Simulation summary

Calculations on the (110) facet of GaO₅SrW [#15] (10.3 Å thick film) with r²SCAN yield a work function of 2.53 eV. Calculations on Ag₃O₃P [#161] with MACE-MPA-0 (machine-learned potential) yield an isotropic shear modulus μ (Hill approximation) of 14.80 GPa, an E_Hill of 41.57 GPa, a single-crystal elastic constant C11 of 91.82 GPa, a single-crystal elastic constant C12 of 54.93 GPa, a single-crystal elastic constant C13 of 55.64 GPa and a single-crystal elastic constant C33 of 151.2 GPa. With HISS, we obtain for Ga₃In₂NiY₃ [#157] a DOS within ~0.4 eV of EF of 0.280 states/eV per atom. Calculations on Ir₂RuSi₂Ta [#107] with HSE06 yield a ΔEf of -0.81 eV per atom. Calculations on a neutral palladium vacancy (next to 8 Pd and 4 Pt) in Pd₃Pt₂ [#139] (periodic cell with 25 atoms) with GGA-PBEsol yield a DOS within ~0.4 eV of EF of 1.581 states/eV per atom. Calculations on Ni substituting for Cu in YCuBC [P4/nmm] (1 in 8) with r2SCAN+rVV10 (remark: doubtful: it includes the strain energy of another functional's geometry) yield a substitution energy of -0.51 eV. Calculations on the (110) facet of AlTi₂W [#225] (4.5 Å thick film) with r²SCAN yield a work function of 3.92 eV. Calculations on a nanosheet of I₆Li₂Se [#148] (1L) with MS0 yield an ionization potential (IP) of 6.61 eV. With SCAN, we obtain for As₂PRb₆Tl₃ [#5] a theoretical band gap of 0.35 eV. With r²SCAN, we obtain for a (112̄0) thin film of LaMg₂Sn₂Zn₂ (thickness ≈ 9 Å, indices referred to the ordered cell, Cd substituted for the outermost Mg) (remark: doubtful: the cells may differ in a second way, such as a distortion that only some of them made, so their differences needn't come from the stated change) a DOS within ~0.2 eV of EF of 0.303 states/eV per atom. With r2SCAN+rVV10, we obtain for hydrogen on the oxygen site (4-fold site) in HfO₂ [#29] (12.5% H doping) a theoretical largest spacing between adjacent energy levels near the Fermi level of 2.897 eV and a theoretical HOMO-LUMO energy gap ΔEHL of 0.396 eV. Experiment gives undoped HfO2 (phase not stated) a band gap of 6.07 eV. Calculations on the (110) facet of Ni₅Si₂ [#66] (10.0 Å thick film) with HSE06 yield a theoretical band gap of 0.00 eV.